Simulation summary

| Crystal | Space group | Functional | Compression modulus [GPa] |
|---|---|---|---|
| YTi2Ir2 | I4/mmm | DFT (r2SCAN) | 156 |
| Li-Sr-Rh compound LiSr₂Rh | #160 | r2SCAN+rVV10 | 22 |
| Gd-Ni-Zn compound GdNiZn | #62 | DFT (r2SCAN) | 90 |
| Al2Te3 | R-3m | r2SCAN+D4 | 32 |
| Ti-Ta-W compound TiTa₆W₅ | #71 | DFT (r2SCAN) | 238 |
| Mg-Ir-Sn compound Mg₃Ir₄Sn | #47 | DFT (r2SCAN) | 174 |
| Hf-Mn-Fe compound Hf₃MnFe₈ | #156 | DFT (r2SCAN) | 155 |
| BiSnO2Cl | Cmcm | r2SCAN+rVV10 | 63 |